| Formula | Symmetry | Case | Theory | Activation energy for lithium migration by the vacancy mechanism along the most favourable path [eV] |
|---|---|---|---|---|
| cubic Br1 Li6 O5 P1 | F-43m, #216 | ion: Li, by: vacancy, directions: 1 | r²SCAN (on a learned potential's structures, which DFT didn't relax again where its forces were small, with any size correction from that potential's own relaxations) | 0.37 |